First-principles data

PET-OMat-S (machine-learned potential) predicts that a neutral zirconium antisite on the titanium site (Zr_Ti) in TiZrHfN3 (P3m1) (24-atom cell, chemical potentials of the pure elements) has a defect formation enthalpy ΔH_f of 0.02 eV.
r²SCAN predicts that the (110) surface of W6Mo (C2/m) (4.3 Å film) has a work function Φ of 4.60 eV.
HSE06@PBE gives GeSi2(010) (Imm2) (hydrogen-terminated film, 11.8 Å thick) a computed E_gap of 1.57 eV.
PET-OMat-S (machine-learned potential) gives W3Ag4Ta (Im-3m) a C11 of 80.34 GPa, a C12 of 240.6 GPa, a C44 of 119.0 GPa and a maximum zone-centre phonon frequency ω_max of the modelled cell of 193.1 cm^-1.
PBE predicts that PtPdSe2S2 (P-1) (remark: doubtful: it relaxed to a cell whose proportions differ from the given one's by over 8%) has a hole effective mass (harmonic mean over directions) of 1.280 m₀ and a mixing energy relative to PdSeS and PtSeS in the P21/c structure of -1.130 meV/atom.
BLYP gives Si2CGe(11-20) (R3m) (10.1 Å thick) (remark: doubtful: the cells may differ in a second way, such as a distortion that only some of them made, so their differences needn't come from the stated change) a DOS at the Fermi level of 0.267 states/eV per atom.
Experimentally, HfO2 (phase not stated) has an electron affinity of 2.7 eV. PBEsol predicts that rutile hafnium oxide(001) (9.6 Å thick) has an electron affinity χ of 2.08 eV.
Measurements on bulk LiF (Fm-3m) find a band gap of 13.6 eV (direct, at zone centre). rSCAN predicts that a (110)-oriented surface of lithium fluoride (LiF) (4.3 Å thick) has a computed E_gap of 6.45 eV.
HSE06@PBE predicts that a (110)-oriented slab of NaKH2 (film thickness ~10 Å, {100}-oriented with respect to the parent cubic axes, Rb in place of the outermost K) has a computed E_g^dir of 3.485 eV.
PBE gives Ti3AlC (Pm-3m) an electronic density of states near the Fermi level (within about 0.4 eV) of 0.637 states/eV per atom.
GLLB-SC gives ZrSSe (P3m1) a computed E_g^dir of 2.065 eV.
PET-OMAD-S (machine-learned potential) predicts that tantalum at the tungsten position (Ta_W) in WHfO4 (Cmmm) (1 in every 4 substituted) has a substitutional energy of -3.19 eV.
PBEsol predicts that GaIn4PAs4(11-20) (R3m) (6.3 Å thick) has a computed E_gap of 0.38 eV.
PBE gives a neutral oxygen vacancy (V_O) (next to 1 Ir, 1 Ru and 1 W) in Ir2RuWO8 (Cmmm) (24-atom supercell) a mean outward displacement of first-shell atoms from the defect site of -0.153 Å and a maximum displacement of a host atom from its unrelaxed position of 0.546 Å.
PBE+D3(BJ) predicts that a neutral interstitial lithium atom (Li_i) in NbHfS4 (P-3m1) (24-atom cell, chemical potentials of the pure elements) has a defect formation enthalpy ΔH_f of -1.99 eV.
PBEsol predicts that a (10-10) film of PdTe2 (about 10 Å thick, with S for the outermost Te) has a work function Φ of 5.47 eV.
SCAN gives an ultrathin sheet of antimony oxysulfide (Sb2OS2) an IP of 5.59 eV.
RPBE gives CrHf2N3(10-10) (P-3m1) (5.5 Å thick) a magnetic moment per atom of 0.16 μ_B/atom.
Experiment gives BN (cubic, F-43m) an electron affinity of -0.3 eV. LDA predicts that an ultrathin sheet of boron nitride (BN) (P-6m2) (thickness of 2 layers) (remark: doubtful) has an electron affinity χ of 1.86 eV.
PBEsol predicts that a neutral aluminum vacancy (V_Al) in AlGaZnO4 (Imma) (28-atom supercell) has a net spin magnetic moment per cell of 3.002 μB and a maximum local spin moment of 0.376 μB.
Experiment gives SnS2 (P-3m1) an ionisation energy of 6.44 eV (single crystal, 300 K, slight surface contamination, possible band bending, XPS). PBE+D3(BJ) predicts that an ultrathin sheet of berndtite (tin disulfide) (P-3m1) (thickness of 4 layers) has an IP of 6.62 eV.
PBE gives Cu2AgNaBa2O4 (P-1) a density ρ of 5.243 g/cm^3, an average nearest-neighbor distance of 2.059 Å, a cell length a of 5.532 Å, a mean interatomic distance between silver and its 2 nearest neighbouring atoms of 2.108 Å and a mean interatomic distance between sodium and its 2 nearest neighbouring atoms of 2.325 Å.
r²SCAN gives an ultrathin sheet of PbSb2Te4 (R-3m) (1-layer) an IP of 5.24 eV.
r²SCAN gives an ultrathin sheet of V2ZrHfS3Se5 (remark: doubtful: it includes the strain energy of another functional's geometry) a ΔH_f of -1.22 eV/atom.
Experiment gives the (110) surface of GaAs (F-43m) a surface energy of 0.86 J/m² (zinc-blende, (110) face). WC gives a (110)-oriented surface of gallium arsenide (GaAs) (10.1 Å thick) (remark: doubtful: it includes the strain energy of another functional's geometry) an E_surf of 0.69 J/m².
HSE06 gives zinc-blende boron phosphide(110) (14.4 Å thick) an electron affinity χ of 4.83 eV.
As measured, SiO2 (amorphous) has a mean surface energy of 0.27 J/m² (surface enthalpy). RPBE predicts that the (001) surface of stishovite (SiO2) (P42/mnm) (4.0 Å film) (remark: doubtful: it includes the strain energy of another functional's geometry) has an E_surf of 2.75 J/m².
AM05 predicts that alpha-Zr (P63/mmc) has an electronic density of states near the Fermi level (within about 0.4 eV) of 1.054 states/eV per atom.
PBEsol gives HgZn3Na4As4 (I-42m) a computed E_gap of 0.00 eV.
LDA gives CoReSi2(001) (P21) (4.7 Å thick) an electronic density of states near the Fermi level (within about 0.2 eV) of 1.138 states/eV per atom.
r2SCAN+D3(BJ) predicts that SnSSe (P21/m) has a cell length a of 6.118 Å, a b-axis lattice constant of 3.745 Å, a cell parameter along the c axis of 6.475 Å, a density ρ of 5.143 g/cm^3, an average nearest-neighbor distance of 2.616 Å and an angle β between the conventional lattice vectors a and c of 90.64 deg.
HSE06@PBE gives cesium tellurium chloride (Cs2TeCl6) (Fm-3m) a computed E_g^dir of 3.491 eV.